First-principles data

Crystal & Space group & System & Functional & Remark & Result \\
\hline
reaction TaCp(CO)4(g) + 3 Al(CH3)3(g) + 28/11 H2(g) → Al3Ta(s) + CpH(g) + 27/22 C2H4(g) + 4 CO(g) + 72/11 CH4(g) & - & - & rev-vdW-DF2 & this method missed its lab check, putting depositions too far uphill & ΔE_elec of reaction -0.37 eV; ΔG at 200 °C with each gas at 1 bar -3.36 eV; ΔG at 300 °C with each gas at 1 bar -4.02 eV; ΔG at 400 °C with each gas at 1 bar -4.65 eV \\
aqueous-phase, H2PO4⁻-mediated Si–N hydrolysis of the SiN_x cluster model Si(OH)3-NHSiH3 & - & 3 extra explicit H2O, [etchant] = 1 M, associative pathway & PBE0-D3(BJ)/SMD//B3LYP-D4 & this method missed its lab check; in ωB97M-V/SMD it lies below a neighboring minimum, so is no barrier from that side & ΔG‡(TS2, H transfer) measured from the separated reactants at 25 °C 27.6 kJ mol⁻¹ \\
H2S on alpha-cristobalite SiO2(101) bearing 4.9 surface OCH3 groups per nm² & - & not dissociated, surface concentration 0.61E14 cm-2 & r2SCAN+rVV10 & distant slab atoms move, so it may depend on the cell's size & adsorbate charge state from Bader charge analysis (net charge, electron gain negative) 0.01 e; vacuum level shift upon adsorption 0.27 eV \\
Si(100)-(2×1), with one Cl on each dimer atom & - & C atom (in C3H6O2; bonded to 2 H and 2 C) of reacted EtCOOH (inserted into a surface Si-Si bond), coverage 0.85 per nm² & HSE06 ΔSCF on r2SCAN+rVV10 geometries & not checked against measurements; other products may be lower & core-level C 1s binding-energy shift (relative to C bonded to 2 H and 2 C in gaseous EtCOOH) -1.23 eV \\
adsorbed layer of CN on Si-terminated NiSi2(111) & - & slab area 1.15 × 10⁻¹⁴ cm² per cell & rev-vdW-DF2 & - & eΦ at an adsorbate coverage of 0.9 per nm² 5.51 eV; average net Bader charge on each adsorbate at 0.9 nm^-2 -0.84 e; eΦ at an adsorbate coverage of 3.5 per nm² 7.23 eV; average net Bader charge on each adsorbate at 3.5 nm^-2 -0.80 e; eΦ at an adsorbate coverage of 5.2 per nm² 8.03 eV; average net Bader charge on each adsorbate at 5.2 nm^-2 -0.78 e \\
β-Si3N4(0001) with 6.0 Si-H and 6.0 NH per nm² & - & band of the antisymmetric Si-N stretch of NH bonded to two Si (mixed with the bend of SiH bonded to three N; bend of NH bonded to two Si; 9 modes per cell), computational cell 1.5 nm² in area & rev-vdW-DF2 & - & mean internuclear distance r of the bonds taking part in the stretch 1.725 Å \\
non-crystalline In-Ga oxide of metal composition In:Ga = 2:1 & - & In atom (neighbours O at 2.03, 2.11, 2.11, 2.21 and 2.23 Å; nearest metal Ga at 2.97 Å; 4.57 Å from the defect) at an O vacancy (charge +1; the missing O was bonded to 2 In and 2 Ga; nearest metals In at 1.8 Å, Ga at 2.0 Å, In at 2.3 Å, Ga at 2.8 Å and Ga at 3.4 Å) & r²SCAN & a learned potential made the glass; it may ionize in a larger cell; this form is never the stable one in HSE06 & l = 0 component of the spin population in the atom's PAW augmentation sphere 0.004 electrons; l = 1 projected spin population in the atom's PAW augmentation sphere 0.002 electrons; d-projected spin population within the atomic PAW sphere 0.000 electrons \\
removal of one neutral chlorine atom from MoF2Cl3⁺ in vacuum to leave MoF2Cl2⁺ & - & - & ωB97M-V//ωB97X-D3(BJ) & not checked against measurements & ΔE of dissociation at 0 K 1.78 eV \\
tetragonal dihafnium silicide (Hf2Si) & I4/mcm & off-center Cl_Hf & r²SCAN & - & relaxation volume in a 192-site supercell 4.6 Å³; shortest defect–Hf distance 2.45 Å; Cl defect-atom offset from the site center, Δr 1.03 Å \\
m-hafnia & - & Cu interstitial, charge +2, spin 1/2, about Ci symmetry, nucleus: Cu with 4 O at 1.90 to 1.91 Å and 2 Hf at 2.55 Å, part of the defect and with the most spin & r2SCAN on HSE06 geometries & - & Voronoi atomic spin population ρ 0.568 electrons \\
gas-phase reaction SnBr4 + HF → SnFBr3 + HBr & - & - & ωB97M(2)//PBE0-D3(BJ) & not checked against measurements; the barrier from the reactants' complex may be much higher & one-step barrier height in enthalpy at 298 K with respect to the free reactants 78.9 kJ mol⁻¹ \\
cubic ruthenium aluminide (RuAl) & Pm-3m & substitutional V on the Al sublattice at an anti-phase boundary on (110), 1/2[1-11] translation, with the structure then moved off ideal parallel to the fault plane & PBEsol on r2SCAN geometries & not checked against measurements & E_seg at the site nearest the fault plane, negative for binding 0.025 eV; minimum segregation energy among sites near the fault, negative if attractive 0.015 eV \\
solution-phase reaction H2O + SiHCl(SiH3)2 → HCl + SiH(OH)(SiH3)2 (solvent: water) & - & non-ionized species at 1 mol·L⁻¹ in pure water, solvent not modeled explicitly & DLPNO-CCSD(T)/CBS//B3LYP-D4 plus ωB97M-V/SMD solvation & checked against only a few measurements & Gibbs free energy change for the reaction at 25 °C 18.2 kJ mol⁻¹ \\
a Ga vacancy with added 2 H near the interface of amorphous SiO2 on amorphous InGaZnO4 & - & 2.6 Å into the amorphous InGaZnO4 from interface 1 & r²SCAN & one site in one model; the glass itself may hold the carrier; includes a wider rearrangement of the stack; the same calculation in HSE06 missed its lab check & thermodynamic charge-state transition energy (+1/-1) measured from the valence band top of amorphous InGaZnO4 0.37 eV \\
SiO2 on Si(001) (model 3) & - & O atom (bonded to 1 Si at 1.53 Å; 0.0 Å from the defect's centre; 5.5 Å into the amorphous SiO2 from the interface) at an O dangling bond (backed by one Si) (charge -1; 5.5 Å into the amorphous SiO2 from the interface) in a stack & HSE06 & one small model of the interface & net charge on O from ground-state IAO population analysis -1.06 e \\
tetragonal V2La3N6 & I4/mmm & r2SCAN-optimized geometry & PBEsol + Boltzmann transport with a constant mean free path & the same calculation in r2SCAN missed its lab check; so anisotropic that a polycrystal's value can lie far from the mean & normal Hall coefficient at 295 K (low field along a, negative for n-type conduction) -18.1 ×10⁻¹⁰ m³/C; RH (ordinary, B → 0, B ∥ c, T = 295 K, negative if electron-like) -4.67 ×10⁻¹⁰ m³/C; ordinary RH at 295 K (low-field limit, directional average, negative if electron-like) -13.6 ×10⁻¹⁰ m³/C \\
4H-silicon carbide & - & Ti interstitial, 4H polytype, charge +2, spin 1, about C3v symmetry, nucleus: Ti with 6 C at 2.09 to 2.34 Å and 6 Si at 2.22 to 2.53 Å, part of the defect and with the most spin & DD-PBE0 on HSE06 geometries & not checked against measurements & e²qQ/h of ⁴⁷Ti 36.0 MHz \\
step with initial state cyclo[C(C)CCCCHCH]* and final state CC(C)CHCHCC* on Ru (10-15) & - & - & harmonic transition-state theory on r2SCAN+rVV10//rev-vdW-DF2 & the same calculation in rev-vdW-DF2 missed its lab check on barriers & log10(k1/s⁻¹), forward step, T = 200 °C 4.3; log10(k1/s⁻¹), forward step, T = 300 °C 5.9; log10(k1/s⁻¹), forward step, T = 400 °C 7.0; log10(k_−1/s⁻¹), reverse step, T = 300 °C -3.3 \\
rutile TiO2 & - & (111) film clamped to the lattice of SnO2, space group Cc, the ideal rutile cell's axes a ≤ b & r2SCAN+rVV10 & this method missed its lab check; the cell is polar, so this may be a frozen ferroelectric's response; r2SCAN+rVV10 missed a lab check of how strain shifts anatase's soft mode; undoped rutile TiO2 comes out much too soft & soft-mode frequency (E ∥ a) 87 cm-1; soft phonon frequency for polarization along b 87 cm-1; soft-mode frequency along the c axis 91 cm-1; soft-mode share of the a-axis lattice permittivity 0.37; soft-mode share of the b-axis lattice permittivity 0.37; ratio of the soft-mode dielectric strength to the ionic permittivity along c 0.54 \\
amorphous In-Ga-Zn-O (In:Ga:Zn = 2:1:1) & - & In atom (bonded to 6 O; 3.76 Å from the defect) at an O vacancy holding one H (charge +1; as H on metal; the missing O was bonded to 1 In, 1 Ga and 1 Zn; nearest metals Zn at 1.7 Å, In at 2.1 Å, Ga at 2.5 Å, Ga at 3.0 Å and Zn at 3.6 Å) & r²SCAN & such values missed their lab check, which had only other elements; a learned potential made the glass; includes a lasting rearrangement of the glass & ¹¹⁵In nuclear quadrupole coupling constant (C_Q) -204 MHz; EFG tensor asymmetry 0.51 \\
α-aluminum oxide & - & Rh at the Al position, total magnetization (μB): 2 for q = -2, 1 for q = -3 & HISS & one charge is never the lowest (negative U); a lower electronic state was found; such values missed their lab check & E_opt (vertical), electron photoionization to the conduction band from charge -3 3.50 eV; vertical emission energy for radiative hole capture at charge state -3 5.94 eV \\
3R-MoS2 & R3m & Si on S's site, on the 3a site with 3 Mo neighbours at a mean 2.40 Å & HSE06 & - & minimum Si–Mo interatomic distance in charge state 0 2.40 Å; off-center distance of the Si dopant, charge state 0 0.04 Å; minimum Si–Mo interatomic distance in charge state -1 2.47 Å; off-center distance of the Si dopant, charge state -1 0.07 Å \\
indium adatom on free-standing monolayer hexagonal BN & - & - & HSE06 & the electrons may not be bound; a charge is only barely stable; such values missed their lab check & (0/-) CTL above the VBM 5.60 eV; defect level ε(0/-1) with respect to the vacuum level -0.97 eV \\
T-phase (P42/nmc) Hf0.5Zr0.5O2 (101) film with 5 layers of metal ions and vacuum on both sides & - & indices based on a 3.6 × 3.6 × 5.2 Å unit cell, layered Hf/Zr ordering, 3 adsorbed NH3 per face, 45 Å² surface cell & r2SCAN+rVV10 & not checked against measurements; it may have no barrier to the lower form; only metastable & E_surf (mean of both faces, relative to the crystal and free NH3 at 0 K) 0.4 J/m^2; energy above the monoclinic bulk (space group P21/c), with NH3 referenced to the free molecule at 0 K 216.5 meV per cation; E_ads per NH3 on the clean slab (negative if exothermic) -1.009 eV; energy relative to the most stable structure found for this film 13 meV per cation \\